| compound | case | theory | remark | result |
|---|---|---|---|---|
| amorphous Mo36Si24O40 | melt-quenched | PBEsol | its elements have begun to separate, so it may depend on the cell's size; a learned potential made the glass | shortest distance from Si to the nearest Si 2.33 Å; shortest distance from Si to the nearest Mo 2.35 Å; shortest distance from Si to the nearest O 1.57 Å; shortest distance from Mo to the nearest Mo 2.27 Å; shortest distance from Mo to the nearest O 1.92 Å; shortest distance from O to the nearest O 2.31 Å |
| Mo36Si24N40 (amorphous) | melt-quenched | PBEsol | a learned potential made the glass | shortest distance from Si to the nearest Si 2.29 Å; shortest distance from Si to the nearest Mo 2.36 Å; shortest distance from Si to the nearest N 1.67 Å; shortest distance from Mo to the nearest Mo 2.25 Å; shortest distance from Mo to the nearest N 1.85 Å; shortest distance from N to the nearest N 2.40 Å |